{"compound": "Co3Si (cobalt silicide)", "space_group": "P6_3/mmc", "system": "+1.5% axial strain in the [1-100] direction", "method": "MACE-MPA-0 (machine-learned potential)", "E_strain [meV/atom]": 1.442, "uniaxial normal stress (compression negative) [GPa]": 2.875}
{"compound": "BaSr2Ti3O9", "space_group": "P4/mmm", "system": "+0.5% biaxial strain in the (100) plane", "method": "r2SCAN meta-GGA", "E_strain [meV/atom]": 0.558, "mean in-plane stress (negative in compression) [GPa]": 1.819}
{"compound": "CuFeSbAsS6", "space_group": "R3", "method": "HSE06 hybrid DFT", "calculated energy gap [eV]": 0.00}
{"compound": "C18H16N2O4", "space_group": "P-1", "method": "r2SCAN meta-GGA", "remark": "doubtful: it includes the strain energy of another functional's geometry", "enthalpy of formation [eV/atom]": -0.24}
{"compound": "MoAs2", "space_group": "C2/m", "system": "+1% biaxial strain in the (010) plane", "method": "r2SCAN meta-GGA", "DOS near EF (about ±0.2 eV) [states/eV per atom]": 0.327, "E_strain [meV/atom]": 3.352, "mean in-plane stress (negative in compression) [GPa]": 3.246}
{"compound": "ordered K0.5Na0.5TaO3", "space_group": "Amm2", "system": "+1.5% (100) biaxial strain", "method": "DFT (PBEsol)", "remark": "without LO-TO splitting", "top zone-centre optical mode [cm⁻¹]": 882}
{"compound": "Hf4ZrS9Te", "space_group": "P3m1", "system": "+1% biaxial strain in the (0001) plane", "method": "SCAN+rVV10", "DOS near EF (about ±0.4 eV) [states/eV per atom]": 0.193}
{"compound": "ordered PbZnSe1.75Te0.25", "space_group": "P3m1", "system": "constrained to the Cd4Zn4Se7Te lattice", "method": "r2SCAN0", "calculated energy gap [eV]": 1.42}
{"compound": "Rh-In compound RhIn3", "space_group": "Pnma", "method": "r2SCAN-L", "remark": "doubtful: it includes the strain energy of another functional's geometry", "enthalpy of formation [eV/atom]": -0.31}
{"compound": "Sn3SiC", "space_group": "Ima2", "system": "external pressure of 2 GPa", "method": "MS0", "remark": "doubtful", "DOS near EF (about ±0.2 eV) [states/eV per atom]": 0.290}
{"compound": "weberite-type NbLa3O7", "space_group": "Pnma", "method": "HSE06 hybrid DFT", "calculated energy gap [eV]": 4.62, "experiment": "NbLa3O7 (phase not stated): band gap 3.9 eV (powder)"}
{"compound": "ordered Y3Sc0.5In0.5N4", "space_group": "P2/m", "method": "evGW@r2SCAN", "onset energy of strong light absorption (abs. coeff. 10/μm) [eV]": 2.012, "R at 589 nm [%]": 29.56, "real refractive index (589 nm)": 3.273, "k (589 nm)": 0.570, "real refractive index (193 nm)": 2.527, "k (193 nm)": 1.276}
{"compound": "MgScPt4Ge2 (magnesium scandium platinum germanide)", "space_group": "Amm2", "method": "PET-OMAD-S (machine-learned potential)", "remark": "without LO-TO splitting", "top zone-centre optical mode [cm⁻¹]": 291}
{"compound": "Rb2CsNbO4", "space_group": "I-42m", "system": "+1.5% shear strain between [001] and [100]", "method": "M06-SX", "calculated energy gap [eV]": 5.03}
{"compound": "La8Cu2Ag", "space_group": "C2/m", "method": "r2SCAN meta-GGA", "DOS near EF (about ±0.4 eV) [states/eV per atom]": 1.010}
{"compound": "Ti2Mo3", "space_group": "R-3m", "method": "DFT (PBEsol)", "enthalpy of formation [eV/atom]": -0.15}